Calculated properties

## θ-Al2O3 [C2/m], Hf on Al's site, charge 0, spin 1/2, on the Al site with 6 O at a mean 1.93 Å, about Cs symmetry, nucleus: Al with 6 O at 1.84 to 2.00 Å, 4.39 Å from the atom with the most spin
r2SCAN on HSE06 geometries results
remark: the sign means little, as η is near 1
quadrupole coupling eQVzz/h of ²⁷Al: 4.14 MHz

## wurtzite AlN [P6_3mc, No. 186], silicon incorporated on the aluminum sublattice complexed with a nitrogen monovacancy, charge -3, spin 1/2, about Cs symmetry, nucleus: Al with 3 N at 1.91 to 1.93 Å and 1 Si at 2.35 Å, 2.35 Å from the atom with the most spin
HSE results
quadrupole coupling eQVzz/h of ²⁷Al: -6.23 MHz
field-gradient asymmetry η: 0.20
net spin on the atom (in its Voronoi cell): 0.029 electrons
net s spin on the atom (in its PAW sphere): -0.003 electrons
net p spin on the atom (in its PAW sphere): -0.002 electrons
net d spin on the atom (in its PAW sphere): 0.005 electrons

## cubic O3Y2 [Ia-3, No. 206], aluminum incorporated on the yttrium sublattice, charge +1, spin 1/2, on the Y site with 6 O at a mean 2.28 Å, about C1 symmetry, nucleus: Al with 4 O at 1.82 to 1.88 Å, part of the defect, 2.89 Å from the atom with the most spin
r2SCAN on HSE06 geometries results
quadrupole coupling eQVzz/h of ²⁷Al: 3.32 MHz
net spin on the atom (in its Voronoi cell): -0.006 electrons

## hafnon (HfO4Si), aluminum incorporated on the silicon sublattice complexed with silicon on the hafnium site, charge 0, spin 1/2, about C1 symmetry, nucleus: Al with 4 O at 1.73 to 1.87 Å, part of the defect, 1.87 Å from the atom with the most spin
r2SCAN on HSE06 geometries results
remark: a lower, rearranged state exists; the sign means little, as η is near 1
quadrupole coupling eQVzz/h of ²⁷Al: 7.44 MHz